Computed values

Crystal	System	Functional	Result
layered hexagonal Al0.67Sc0.33N alloyed with Mg and Si (4.17% and 4.17% of the cation sublattice, respectively), flat layers imposed	zero external stress, random alloy modelled by one Al28Sc16Si2Mg2N48 SQS	r²SCAN+rVV10	effective coordination number of magnesium 4.6; average bond length of Mg 2.105 Å; effective coordination number of nitrogen 4.5; average bond length of N 2.010 Å
antipolar orthorhombic (Pbca) ZrO2 doped with 6.25 cat.% Mg, charge-compensated by oxygen vacancies on 3.12% of the O sites	polar-phase (001) in-plane lattice, ε∥ = 0%, this phase in its lowest-energy epitaxial orientation, single quasirandom Zr30Mg2O62 supercell	r²SCAN+rVV10	effective coordination number of magnesium 5.6; average bond length of Mg 2.127 Å; effective coordination number of zirconium 6.7; average bond length of Zr 2.147 Å; effective coordination number of oxygen 3.4; average bond length of O 2.146 Å